Calculated properties

[r²SCAN] N3 Na3 W1 in Cc: density = 4.60 g/cm³, energy above competing phases = -59 meV/atom, cohesive energy = 4.26 eV/atom
[anisotropic Eliashberg theory in PBEsol] As1 Cu1 Si1 Zr1 in P4/nmm: superconducting temperature by anisotropic Eliashberg theory = 0.0 K
[r2SCAN, from the optical spectrum] YCu2Si2 in I4/mmm: plasma energy of the free electrons = 5.07 eV
[vdW-DF3-opt2] F2 O6 P2 Ti1 in P-3m1: net moment = 0.0 μB per atom
[r²SCAN] Mg1 N2 Nb2 O3 in Cmcm: energy of formation = -2.2 eV per atom
[r²SCAN] chalcopyrite CdGeP2: mean electron mass = 0.11 electron masses
[r²SCAN] Ge3 Ni4 P9 in Cm, no spin: density = 4.93 g/cm³, cohesive energy = 4.07 eV/atom, states at Fermi level = 0.284 per eV per atom
[r²SCAN] Be3 Cu1 Ta2 in R-3m: energy of formation = -0.2 eV per atom